According to DFT-r2SCAN, intermetallic TaMoCo4Zn2 (space group P4/mmm, tetragonal) has a mass per unit volume of 10.55 g cm⁻³, a ΔE vs. competing phases of 35 meV atom⁻¹, a cohesive energy Ec of 4.52 eV atom⁻¹ and a DOS at the Fermi level of 0.26 per eV per atom.
At the DFT-r2SCAN level, SiB2P2 (space group I41md) shows a mass per unit volume of 2.84 g cm⁻³, a ΔE vs. competing phases of 90 meV atom⁻¹ and a cohesive energy Ec of 5.06 eV atom⁻¹.
According to PET-MAD, harmonic, on a structure that the potential relaxed and DFT didn't, MgGeBi2 (space group P3m1, trigonal) has a frequency of the softest zone-centre optic mode with a machine-learning interatomic potential (negative when imaginary) of -7 cm⁻¹, a MLIP highest zone-center phonon frequency without the non-analytical correction of 293 cm⁻¹, a minimum phonon frequency over cell-doubling q-points with a machine-learned interatomic potential (negative values denote imaginary frequencies) of -7 cm⁻¹ and a MLIP maximum phonon frequency of 345 cm⁻¹.
According to r2SCAN+rVV10, gadolinium copper oxide (GdCu3O3) (space group P2/c, monoclinic) has a mean atomic volume of 14 Å^3/atom.
According to r2SCAN+rVV10, ScIn3S6 (space group I-4m2) has a mass per unit volume of 4.13 g cm⁻³, a ΔE vs. competing phases of 16 meV atom⁻¹ and a cohesive energy Ec of 4.18 eV atom⁻¹.
At the r2SCAN+rVV10 level, AuSbS3 (space group Pbcm) shows a mean atomic volume of 23 Å^3/atom.
According to PBEsol+DMFT at 600 K with a fixed double counting, titanium nickel palladium telluride (TiNiPd6Te) (space group I4/mmm, tetragonal) (double counting: fixed, bands: pbesol, kelvin: 600) has a share of the density of states projected onto magnetic ions at the poorer gap edge in dynamical mean-field theory (0 if there is no gap or a wide band sets it) of 0.00 %.
According to r2SCAN+rVV10, intermetallic NiAgZnBi2 (space group P1, triclinic) has a mass per unit volume of 9.68 g cm⁻³, a ΔE vs. competing phases of 80 meV atom⁻¹, a cohesive energy Ec of 2.99 eV atom⁻¹ and a DOS at the Fermi level of 0.32 per eV per atom.
According to r2SCAN+U, Li3Ni2Fe3O8 (space group P4332) has a mean atomic volume of 9 Å^3/atom.
According to DFT-r2SCAN, copper(I) vanadate (Cu3VO4) (space group C2/c, monoclinic) has a ΔEf of -1.4 eV atom⁻¹.
According to the learned potential PET-MAD, at its own relaxed structure and not DFT's, zirconium phosphide (Zr2P) (space group P4/nmm, tetragonal) has a V0 (MLIP-relaxed structure) of 18.71 Å^3/atom, a MLIP formation energy (MLIP-relaxed structures) of -1.124 eV atom⁻¹ and a ML-potential decomposition energy (negative if stable, all structures relaxed with the same potential) of 98 meV atom⁻¹.
According to r2SCAN+U, molybdenum pentoxide (Mo2O5) (space group C2/c, monoclinic) has a mean atomic volume of 15 Å^3/atom.